Computed values

[DD-PBE0 on HSE06 geometries] α-Al2O3 (R-3c), Hf on Al's site next to Zn on Al's site, charge -1, spin 1/2, about C1 symmetry: net spin magnetization summed over all Al sites = 0.04 electrons, net spin magnetization summed over all Hf sites = 0.66 electrons, net spin magnetization summed over all O sites = 0.29 electrons, net spin magnetization summed over all Zn sites = 0.01 electrons
[PBEsol on HSE06 geometries] w-aluminium nitride, defect pair of a Ge substitutional on Al and an Al vacancy defect (Ge_Al–Vac_Al), charge 0, spin 1, about C1 symmetry: net spin magnetization summed over all Al sites = 0.04 electrons, net spin magnetization summed over all Ge sites = 0.00 electrons, net spin magnetization summed over all N sites = 1.95 electrons
[DFT-HSE06] HfZrO4 (hafnium zirconate) (Pc), defect pair of an Al substitutional on Hf and H in an interstitial position (Al_Hf–H_i), polar orthorhombic phase, Hf and Zr in alternate (001) planes, charge -1, spin 1/2, about C1 symmetry (remark: this charge is never the stable one): net spin magnetization summed over all Al sites = 0.00 electrons, net spin magnetization summed over all H sites = 0.00 electrons, net spin magnetization summed over all Hf sites = 0.10 electrons, net spin magnetization summed over all O sites = 0.29 electrons, net spin magnetization summed over all Zr sites = 0.60 electrons
[DFT-HSE06] sinoite (disilicon dinitride oxide), defect pair of an Al substitutional on Si and an Al substitutional on Si (Al_Si–Al_Si), charge +1, spin 3/2, about C1 symmetry: net spin magnetization summed over all Al sites = 0.00 electrons, net spin magnetization summed over all N sites = 2.80 electrons, net spin magnetization summed over all O sites = 0.21 electrons, net spin magnetization summed over all Si sites = -0.01 electrons